Formula; Space group; Case; Method; Remark; Result
Mo(110)-(2×1) with 0.5 ML of O in threefold hollow sites; -; "B atom (in BH3; bonded to 3 H, and to O and Mo of the surface) of reacted B2H6 (split into B2H5 (on Mo and O) and H (on Mo)), coverage = 0.89/nm2"; r2SCAN ΔSCF on r2SCAN+rVV10 geometries; "not checked against measurements; other products may be lower"; "binding-energy shift ΔEB of the B 1s level from that of B bound to 4 H and one B in gaseous B2H6 after addition of the adsorbate-free surface's work function φ -1.83 eV; B 1s XPS shift, initial-state part (ref. B bonded to 4 H and 1 B in B2H6 gas, Φ of adsorbate-free surface added) 1.27 eV; final-state term of the B 1s CLS (ref. B bound to 4 H and B in B2H6 gas, adsorbate-free surface WF added) -3.10 eV"
OH-terminated amorphous SiO2 (4.1 OH nm⁻²); -; "B atom (in BCl; bonded to Cl, and to 2 O of the surface) of the adsorbed product of the step O-H* + O-BCl2* → (O)2BCl* + HCl (earlier: BCl3 binds at O-H and loses Cl as HCl), coverage = 0.69/nm2"; r2SCAN ΔSCF on r2SCAN+rVV10 geometries; "not checked against measurements; one small patch, and a learned potential made the glass; the surface is metastable, as it has a lower form; the product may have lower forms"; "ΔBE(B 1s) vs. gas-phase BCl3 (reference B bonded to 3 Cl) -0.83 eV; B 1s binding-energy shift excluding final-state relaxation, relative to B coordinated to 3 Cl in gaseous BCl3 -0.77 eV; final-state relaxation contribution to the B 1s chemical shift from boron bonded to 3 chlorine atoms in the free BCl3 molecule -0.06 eV"
beta-Si3N4; P63/m; B on Si's site next to Ge on Si's site, charge -1, atom: B with 4 N at 1.58 to 1.64 Å, part of the defect; PBEsol ΔSCF on r2SCAN geometries; such values missed their lab check, which had only other elements; B 1s XPS chemical shift vs. B on the Si site (q = -1) -0.03 eV
Si(100)-(2×1), with one H on each dimer atom; -; "B atom (in B2H5; bonded to 3 H and B, and to Si of the surface) of the adsorbed product of the step Si-H* + B2H6 → Si-B2H5* + H2, coverage 0.85 per nm²"; HSE06 ΔSCF on r2SCAN+rVV10 geometries; "not checked against measurements; the product may have lower forms; less sure, as electrons probably drifted into a level that the hole pulls down"; B 1s binding energy shift relative to B bonded to 4 H and B in gas-phase B2H6 -2.14 eV
boron nitride (BN); F-43m; Si_{B}, charge +1, atom: B with 4 N at 1.54 to 1.57 Å, 2.6 Å from the defect; HSE06 ΔSCF on r2SCAN geometries; such values missed their lab check, which had only other elements; B 1s core-level shift relative to the perfect crystal 0.86 eV
bare (001) surface of C54-TiSi2; -; B atom (bonded to 3 F, and to Si of the surface) of intact adsorbed BF3, coverage = 0.64/nm2; r2SCAN ΔSCF on r2SCAN+rVV10 geometries; "not checked against measurements; the thin slab distorts; the surface is metastable, as it has a lower form"; "B 1s BE shift from B with 3 bonded F neighbors in BF3 vapor (WF of the adsorbate-free surface added) -6.70 eV; initial-state (IS) shift of the B 1s core-electron binding energy from that of B attached to 3 F in gaseous BF3, corrected by adding the adsorbate-free surface's work function -2.00 eV; final-state (FS) term of the B 1s CLS (ref. B bound to 3 F in BF3 gas, adsorbate-free surface WF added) -4.70 eV"
clean TiN(100); -; B atom (bonded to 3 Cl, and to N of the surface) of intact adsorbed BCl3, coverage = 0.86/nm2; RPBE ΔSCF on r2SCAN+rVV10 geometries; not checked against measurements; B 1s BE shift from B with 3 bonded Cl neighbors in BCl3 vapor (WF of the adsorbate-free surface added) -4.34 eV
4H-SiC; P63mc; B on C's site next to N on C's site, 4H polytype, charge 0, on the C site with 4 Si at 1.89 Å and the C site with 4 Si at 1.88 to 1.90 Å, atom: B with 4 Si at 1.89 to 1.93 Å, part of the defect; PBEsol ΔSCF on r2SCAN geometries; such values missed their lab check, which had only other elements; B 1s XPS chemical shift vs. B on the Si site (q = -1) -3.17 eV
p(2×2)-O/Ir(111) (0.25 ML, fcc hollow); -; "B atom (in B2H4; bonded to 4 H and B) of reacted B2H6 (split into B2H4 (on Ir and O) and 2 × H (on Ir)), coverage = 0.98/nm2"; PBEsol ΔSCF on r2SCAN+rVV10 geometries; "not checked against measurements; other products may be lower"; binding-energy shift ΔEB of the B 1s level from that of B bound to 4 H and one B in gaseous B2H6 after addition of the adsorbate-free surface's work function φ -3.03 eV
wurtzite gallium nitride; P6_3mc; Ga_{i}-B_{Ga} complex, charge +1, atom: B with 1 N at 1.27 Å and 4 Ga at 1.93 to 2.46 Å, part of the defect; PBEsol ΔSCF on r2SCAN geometries; such values missed their lab check, which had only other elements; B 1s XPS chemical shift vs. B on the Ga site (q = 0) -1.01 eV
pristine tungsten (110) substrate; -; B atom (bonded to 4 H and B, and to 2 W of the surface) of intact adsorbed B2H6, coverage = 0.88/nm2; PBEsol ΔSCF on r2SCAN+rVV10 geometries; "not checked against measurements; partly dissociated, with a bond stretched by over 18%; at best metastable, as a reacted form is lower"; binding-energy shift ΔEB of the B 1s level from that of B bound to 4 H and one B in gaseous B2H6 after addition of the adsorbate-free surface's work function φ -1.49 eV
h-BN on monolayer MoS2; -; "B atom (bonded to 3 N at 1.44 Å; 5.1 Å into the h-BN from the interface) in a stack"; HSE06 ΔSCF on HSE06+D3(BJ) geometries; "atoms' shifts narrowly missed their lab check; one small model of the interface"; core-level B 1s binding-energy shift (relative to the mean line inside the h-BN) 0.00 eV
clean (0001) face of Al2O3 in the alpha phase; -; B atom (bonded to 3 Cl, and to O of the surface) of intact adsorbed BCl3, coverage = 0.73/nm2; r2SCAN ΔSCF on r2SCAN+rVV10 geometries; "not checked against measurements; at best metastable, as a reacted form is lower; a bond of the surface opens"; "ΔBE(B 1s) vs. gas-phase BCl3 (reference B bonded to 3 Cl) -0.78 eV; B 1s binding-energy shift excluding final-state relaxation, relative to B coordinated to 3 Cl in gaseous BCl3 0.39 eV; final-state relaxation contribution to the B 1s chemical shift from boron bonded to 3 chlorine atoms in the free BCl3 molecule -1.17 eV"
zincblende Si0.5Ge0.5; -; O_{i}-B_{Ge} complex, an ordered alloy, charge -1, atom: B with 1 O at 1.41 Å and 3 Si at 2.09 Å, part of the defect; r2SCAN ΔSCF; "such values missed their lab check, which had only other elements; one k-point can split like atoms by about 0.3 eV"; "B 1s XPS chemical shift vs. B on the Ge site (q = -1) 0.81 eV; initial-state contribution to the B 1s core-level shift relative to substitutional B on the Ge site in charge state -1 0.40 eV; final-state component of the B 1s CLS (vs. B_Ge with q = -1) 0.41 eV"